Formula & Symmetry & System & Theory & Remark & Result \\
\hline
monoclinic Mg₃Cu₈In & Cm, no. 8 & manganese-for-copper substitution (Mn_Cu) (site 1 of 4), sublattice concentration 1/24 & PBEsol & doubtful & M_tot per cell 3.013 μ_B \\
monoclinic GeSeTe & C2/m, no. 12 & - & HSE06+D3(BJ) & doubtful: it includes the strain energy of another functional's geometry & E_f -0.10 eV atom⁻¹ \\
cubic TiNbWAl (110) & F4̄3m, no. 216 & 11.2-Å-thick slab & vdW-DF3-opt2 & - & work function Φ 4.67 eV \\
Ir2PtNiAl4 & P4mm & (110) surface, 10.4 Å film & PBEsol & - & surface energy σ 1.89 J m⁻² \\
tetragonal YScTe (100) & P4/nmm, no. 129 & 6.3-Å-thick slab & HSE06 & doubtful: it includes the strain energy of another functional's geometry & surface energy σ 0.88 J m⁻² \\
CoTeBr & R3m & - & r2SCAN+rVV10 & - & second-order elastic constant C44 7.99 GPa; VRH Poisson's ratio 0.262 \\
rhombohedral Sc₃VRu₄ & R3̄m, no. 166 & titanium-for-vanadium substitution (Ti_V), sublattice concentration 1/4 & HSE06 & - & density of states within about 0.4 eV of the Fermi energy 0.429 states/eV per atom \\
orthorhombic Cs₂AgCuBrCl₅ & Fmm2, no. 42 & - & HSE06 & doubtful: it includes the strain energy of another functional's geometry & ΔH_mix relative to Cs₂AgCuBr₆ (I4/mmm) and Cs₂AgCuCl₆ (I4/mmm) -3.889 meV per atom \\